DFT results

RbSbF3Br (space group P-1), (010) surface, 6.8 Å film by r2SCAN+D4 -> ionization potential 6.27 eV
CuBi3O6 (space group P2/m), (110) surface, 12.6 Å film by HSEsol -> ionization potential 6.03 eV
AgMnBr3(110) slab (space group C2/m), 11.5 Å slab by SOGGA -> ionization potential 6.19 eV
Th2S2SeH2, Bi substituting for Se in a sheet, 1 in 4 by HSE12 -> ionization potential 7.12 eV
SrSiO$_3$ (010) surface (space group Pna2$_1$), 22.5 Å film by HSE -> ionization potential 6.52 eV
GaAlSb2 (space group I-42d), (110) surface, 4.3 Å film by HISS+SOC -> ionization potential 5.58 eV
Ga$_2$AsSb (100) surface (space group P2$_1$), 7.6 Å film by GGA-PBEsol -> ionization potential 4.30 eV
BaO$_6$Cl$_2$ (010) surface (space group Fdd2), 6.7 Å film by r2SCAN+rVV10 -> ionization potential 7.42 eV